DFT results

crystal	space group	functional	result
Ni5Si2	Cccm	r2SCAN meta-GGA	interband imaginary permittivity ε″ at 3 eV 9.4; interband imaginary permittivity ε″ at 5 eV 8.0
AgAuInTi	I-4m2	r2SCAN meta-GGA	enthalpy of formation -0.20 eV atom⁻¹
SrAgAuZn	R3m	r2SCAN meta-GGA	density of states at the Fermi level 0.39 per eV per atom
MnO6Ti2Zn	R3	r2SCAN+U	C11 332 GPa; C12 164 GPa; C13 108 GPa; C33 252 GPa; C44 46.6 GPa; C14 18.1 GPa
Ca2N4TaZr	P2/m	r2SCAN meta-GGA	dip position in the reflection spectrum 720 nm; reflectance at the dip 3 %
CuIrMg2	P4/mmm	r2SCAN meta-GGA	mean Bader basin volume V_Bader of Mg 5.2 Å3; mean Bader basin volume V_Bader of Ir 27.4 Å3; mean Bader basin volume V_Bader of Cu 21.8 Å3
Ir6Nb7	R-3m	r2SCAN meta-GGA	interband imaginary permittivity ε″ at 3 eV 23; interband imaginary permittivity ε″ at 5 eV 13
Zr2TiInC	P4/mmm	r2SCAN meta-GGA	average spin moment ms per Ti site including the moments it induces 0.97 μ_B
AgAlSe4Zn2	I-42m	r2SCAN meta-GGA	Ag 4d orbital occupancy per atom 9.9; centre of gravity of the occupied Ag 4d states with respect to the top of the valence band -2.85 eV; Zn 3d orbital occupancy per atom 10; centre of gravity of the occupied Zn 3d states with respect to the top of the valence band -6.60 eV; Al 3p orbital occupancy per atom 1.7; Se 4p orbital occupancy per atom 5.0
F6KMgMo	Imma	r2SCAN+U shifted to the HSE06 gap	long-wavelength refractive index 1.45; high-frequency dielectric constant ε∞ 2.10; refractive index n (λ = 589 nm) 1.46; long-wavelength refractive-index anisotropy 0.019; birefringence at 589 nm 0.020; Abbe number Vd 61
Sr2MgSn6	P-3m1	r2SCAN meta-GGA	strontium electric field gradient (Vzz) -1.00 ×10²¹ V/m²; quadrupole asymmetry parameter for strontium 0.00; Sr quadrupolar coupling constant CQ (absolute value) 7.38 MHz; highest-frequency Sr NQR line 1.23 MHz; magnesium electric field gradient (Vzz) -0.80 ×10²¹ V/m²; quadrupole asymmetry parameter for magnesium 0.00
Na4Sb2Sr	R-3m	r2SCAN+rVV10	effective mass of electrons in the (001) plane 0.15 m₀; electron effective mass along c 0.12 m₀